Computed values

Compound & System & Method & Remark & Result \\
\hline
near-interface V_O in a HfO$_2$/SiO$_2$/Si(110) heterostructure & SiO$_2$ side of interface 1 between the upper Si(110) surface and amorphous SiO$_2$, depth 2.5 Å, site coordinated to 2 Si & r²SCAN & one site in one model; one charge is only metastable; not converged with the cell's size; the same calculation in HSE06 missed its lab check & transition level above valence band of Si (+2/+1) 1.00 eV; transition level above valence band of Si (+2/0) -0.59 eV; transition level above valence band of Si (+1/0) -2.19 eV \\
interstitial H near the Si(001)/HfO$_2$ interface & upper (001) Si/HfO$_2$ face, interface 1, 3.7 Å into Si, bonded to 2 Si (charge +1) or 1 Si (charge -1) & HISS & one site in one model; a metastable level in HSE06; the same calculation in HSE06 missed its lab check & transition level above valence band of Si (+1/0) 1.08 eV \\
interstitial H near the Si(110)/SiO$_2$ interface & amorphous SiO$_2$ layer, 5.2 Å away from interface 2, bonded to 1 oxygen when the charge is +1 and to 1 silicon when it is -1 & HSE06 & one site in one model; a metastable level; a lower state of another sort isn't counted; this method missed its lab check & transition level above valence band of Si (0/-1) 0.63 eV; transition level below conduction band of Si (0/-1) 0.50 eV; transition level above valence band of amorphous SiO2 (0/-1) 4.22 eV; transition level below conduction band of amorphous SiO2 (0/-1) 3.25 eV \\
an N vacancy near the interface of Si3N4 on Si(001) & 1.6 Å into the amorphous Si3N4 from interface 2, at a site bonded to 3 Si & HISS & one site in one model; one charge is only metastable; the glass itself may hold the carrier; the same calculation in HSE06 missed its lab check & transition level above valence band of Si (+1/0) 2.33 eV; transition level above valence band of Si (+1/-1) 2.24 eV; transition level above valence band of Si (0/-1) 2.16 eV \\
Si vacancy defect near the (001) Si/Si$_4$O$_5$N$_2$ interface & d = 5.0 Å into Si from interface 2, 4 bonded Si neighbours & TASK & one site in one model; the defect moves or rebonds away from this site; a nearby site is lower; a lower state of another sort isn't counted; the same calculation in HSE06 missed its lab check & transition level above valence band of Si (0/-1) 0.47 eV \\
an O vacancy near the interface of Hf0.5Zr0.5O2/SiO2 on Si(001) & 4.7 Å into the amorphous Hf0.5Zr0.5O2 from interface 3, the second interface of SiO2 with Hf0.5Zr0.5O2, at a site bonded to 2 Hf + 1 Zr & HSE06 & one site in one model; the glass itself may hold the carrier; includes a wider rearrangement of the stack; not converged with the cell's size; a lower structure may be missing; this method missed its lab check & transition level above valence band of Si (+2/0) 1.01 eV; transition level below conduction band of Si (+2/0) 0.11 eV; transition level above valence band of amorphous Hf0.5Zr0.5O2 (+2/0) 4.23 eV; transition level below conduction band of amorphous Hf0.5Zr0.5O2 (+2/0) 1.08 eV; transition level above valence band of amorphous SiO2 (+2/0) 4.87 eV; transition level below conduction band of amorphous SiO2 (+2/0) 2.60 eV \\
oxygen vacancy near the Al$_2$O$_3$/Si(001) interface & 1.4 Å inside amorphous Al$_2$O$_3$ from interface 1 between Al$_2$O$_3$ and the upper (001) surface of Si, site with 2 Al + 1 Si coordination & TASK & one site in one model; a nearby site is lower; a lower state of another sort isn't counted; the same calculation in HSE06 missed its lab check & transition level above valence band of Si (+1/0) 0.49 eV \\